crystal, symmetry, system, method, remark, result
Be2Sn2P3Sb, C2, -, PET-OMAD-S (machine-learned potential), -, volume 21 Å^3/atom
yttrium palladium bismuth antimonide Y2Pd12BiSb, I4/mmm, -, PBEsol, -, formation energy per atom -0.6 eV per atom
Ca-Ag-Sn compound CaAg6Sn2, P4/mmm, -, SevenNet-l3i5 (machine-learned potential), doubtful: it relaxed to a cell whose proportions differ from the given one's by over 8%, bulk modulus B 59 GPa
Mn-Ni compound MnNi2, C2/m, -, PBEsol, -, magnetization M 0.0 μB per atom
KLiTlP, R3m, -, PBEsol, -, bulk modulus B 23 GPa
cadmium manganese sulfide CdMnS2, Cm, "(100) biaxial strain, ε = +1%", PBEsol, -, volume 23 Å^3/atom
Ca-Rh compound Ca2Rh, Fm-3m, -, r²SCAN, -, formation energy per atom -0.2 eV per atom
Ta-Mn-Pd compound TaMnPd6, P4/mmm, pressurized to 10 GPa, AM05, -, magnetization M 0.6 μB per atom
cadmium lead oxide Cd2Pb3O8, C2/m, -, r²SCAN, doubtful, hole eff. mass (directional harmonic avg.) 2.052 m_0
Pt-Pd-Fe compound Pt3PdFe4, P4mm, -, r²SCAN, -, N(E) within ~0.2 eV of EF 0.632 states/eV per atom; spin polarization near the Fermi level -57.33 %; maximum local spin moment 3.321 μ_B; orbital contribution to the magnetic moment of the most magnetic element 0.056 μ_B
Ta-V-Fe-Co compound Ta4V2FeCo, P4/mmm, -, r²SCAN, doubtful: it includes the strain energy of another functional's geometry, formation energy per atom -0.1 eV per atom
C10H14O4Pt, P-1, pressurized to 2 GPa, r2SCAN+D3(BJ)-ATM+SOC, -, theoretical minimum direct band gap 2.473 eV
PdSiTe, Pca2_1, -, PET-MAD-S 1.6 (machine-learned potential), -, bulk modulus B 100 GPa
Ir-In compound IrIn2, Fddd, "(001) in-plane biaxial strain of +3%, no out-of-plane cell relaxation", r²SCAN, -, mean distance to the closest neighbouring atom 2.783 Å; minimum first-shell coordination distance d_min of In 2.742 Å; maximum distance from In to its first-shell neighbors 3.189 Å
mercury hafnium nitride HgHfN2, P3m1, -, PET-OMAD-S+D3(BJ) (machine-learned potential), without LO-TO splitting, highest-frequency Γ mode without LO–TO splitting 687 cm⁻¹
ordered Sc0.6In0.4N, Immm, -, LDA, doubtful: it includes the strain energy of another functional's geometry, formation energy per atom -1.5 eV per atom
TaCo6Cu, P4/mmm, +3% uniaxial strain along [001], PBEsol, -, cell length a 3.541 Å; lattice parameter c 7.278 Å; density 10.88 g cm⁻³; mean distance to the closest neighbouring atom 2.489 Å; minimum first-shell coordination distance d_min of Ta 2.504 Å; maximum distance from Ta to its first-shell neighbors 2.594 Å
Ta-W-Al compound TaW2Al5, P4/mmm, -, r²SCAN, -, reflectance at 589 nm 54.66 %; refractive index at a wavelength of 589 nm 4.236; extinction coefficient k at 589 nm 3.155; refractive index at a wavelength of 193 nm 2.147; extinction coefficient k at 193 nm 2.355
C6NH6Br3, P2_1/m, "(001) in-plane biaxial strain of -3%, no out-of-plane cell relaxation", r2SCAN+D3(BJ), doubtful, average electron effective mass 2.34 m_0
Mn-Co-Fe compound Mn2CoFe3, Cmmm, -, PBEsol+SOC, -, magnetization M 0.1 μB per atom
Sr4CaHg, P4/mmm, -, HSEsol, -, volume 44 Å^3/atom
TeSe2, P4_12_12, -, LDA, -, volume 28 Å^3/atom
antimony selenobromide (SbSeBr), P6_3mc, lattice parameters set to SbSeCl values, MACE-MPA-0+D3(BJ) (machine-learned potential), -, polycrystalline shear modulus in the Voigt-Reuss-Hill approximation 10.67 GPa; Young's modulus (Voigt–Reuss–Hill average) 27.95 GPa; stiffness matrix element C11 46.67 GPa; stiffness matrix element C12 28.96 GPa; stiffness matrix element C13 12.77 GPa; stiffness matrix element C33 30.75 GPa
Mo-Pd compound MoPd4, R-3m, -, MACE-MPA-0 (machine-learned potential), -, stiffness matrix element C44 54.21 GPa; ν (Hill average) 0.345; polycrystalline longitudinal sound velocity 4.723 km/s; shear sound speed (polycrystalline) 2.295 km/s; elastic-constant Debye temperature TD 308.9 K